{"formula": "NiAuSn", "sg": "I4/mmm", "case": "uniaxially strained by +0.75% along [100]", "xc": "SevenNet-0 (machine-learned potential)", "energy relative to the unstrained cell [meV/atom]": 0.284, "uniaxial stress, positive in tension [GPa]": 0.684}
{"formula": "Mg3TaN3", "sg": "Cmcm", "case": "+1% biaxial strain in the (100) plane", "xc": "GGA-PBEsol", "energy relative to the unstrained cell [meV/atom]": 0.962, "mean in-plane stress, positive in tension [GPa]": 1.174}
{"formula": "Cu (copper)", "sg": "Fm-3m", "case": "+2% [001] uniaxial strain, lateral dimensions fixed", "xc": "GFN1-xTB (tight binding)", "energy relative to the unstrained cell [meV/atom]": 1.524, "uniaxial stress, positive in tension [GPa]": 1.611}
{"formula": "cubic copper nitride", "case": "+2.25% biaxial strain parallel to (001), zero out-of-plane strain", "xc": "PET-OMat-S (machine-learned potential)", "energy relative to the unstrained cell [meV/atom]": 12.29, "mean in-plane stress, positive in tension [GPa]": 5.901}
{"formula": "CsInBr₂", "sg": "R-3m", "case": "+1.5% equibiaxial strain in (0001)", "xc": "CHGNet 0.3.0 (machine-learned potential)", "energy relative to the unstrained cell [meV/atom]": 0.394, "mean in-plane stress, positive in tension [GPa]": 0.099}
{"formula": "ZnSeF", "sg": "C2", "case": "+1.6% equibiaxial strain in (001)", "xc": "r²SCAN", "energy relative to the unstrained cell [meV/atom]": 1.926, "mean in-plane stress, positive in tension [GPa]": 0.900}
{"formula": "Ti₃Mn₂Fe", "sg": "P4/mmm", "case": "-1.5% equibiaxial strain in (001)", "xc": "PET-OMat-S (machine-learned potential)", "energy relative to the unstrained cell [meV/atom]": 6.344, "mean in-plane stress, positive in tension [GPa]": -5.282}
{"formula": "Sc2InAlN4", "sg": "Pm", "case": "+2% uniaxial strain along [010], other dimensions held", "xc": "GGA-PBEsol", "energy relative to the unstrained cell [meV/atom]": 4.010, "uniaxial stress, positive in tension [GPa]": 4.750}
{"formula": "ZrW₂S₅Se", "sg": "Cm", "case": "+1.5% equibiaxial strain in (001)", "xc": "rev-vdW-DF2", "energy relative to the unstrained cell [meV/atom]": 3.271, "mean in-plane stress, positive in tension [GPa]": 1.677}
{"formula": "hawleyite (cadmium sulfide)", "case": "+2.4% [111] uniaxial strain, lateral dimensions fixed", "xc": "r²SCAN", "energy relative to the unstrained cell [meV/atom]": 4.285, "uniaxial stress, positive in tension [GPa]": 2.239}
{"formula": "Mg₂AgAlSe₄", "sg": "I-42m", "case": "+1.6% equibiaxial strain in (001)", "xc": "TPSS", "energy relative to the unstrained cell [meV/atom]": 1.754, "mean in-plane stress, positive in tension [GPa]": 0.674}
{"formula": "antifluorite magnesium silicide", "case": "under +1.5% shear between [001] and [110]", "xc": "LDA", "energy relative to the unstrained cell [meV/atom]": 0.722, "shear stress [GPa]": 0.732}
{"formula": "Hg4ZnS5", "sg": "I-4m2", "case": "+0.5% uniaxial strain along [100]", "xc": "GGA-PBEsol", "energy relative to the unstrained cell [meV/atom]": 0.095, "uniaxial stress, positive in tension [GPa]": 0.253}
{"formula": "Zr₈AgAuIn₂", "sg": "C2/m", "case": "+2% equibiaxial strain in (001)", "xc": "PET-MAD-S 1.6 (machine-learned potential)", "remark": "doubtful: it relaxed to a cell whose proportions differ from the given one's by over 8%", "energy relative to the unstrained cell [meV/atom]": 0.744, "mean in-plane stress, positive in tension [GPa]": 0.276}
{"formula": "Cr₃N₂", "sg": "R-3m", "case": "uniaxially strained by -0.8% along [1-100]", "xc": "MACE-MPA-0 (machine-learned potential)", "energy relative to the unstrained cell [meV/atom]": 0.479, "uniaxial stress, positive in tension [GPa]": -2.177}
{"formula": "MgTe", "sg": "F-43m", "case": "+4.5% shear strain between [001] and [110]", "xc": "r²SCAN", "energy relative to the unstrained cell [meV/atom]": 4.109, "shear stress [GPa]": 0.866}